Simulation summary

| compound | case | theory | remark | EB(As 3d5/2) (adsorbate-free surface E_vac = 0, calibrated to one experimental line) [eV] |
|---|---|---|---|---|
| pristine GaAs (110) facet | surface As atom (bonded to 3 Ga, and to Pt of the adsorbate; 0.2 Å below the adsorbate-free surface's top heavy atom) beside intact adsorbed Pt(MeCp)Me3, coverage 0.74 per nm² | HSE06 ΔSCF on r²SCAN+rVV10 geometries | its lab check passed, but had no case like this; partly dissociated, with a bond stretched by over 18%; its calibration, in a metal, may not carry over | 45.82 |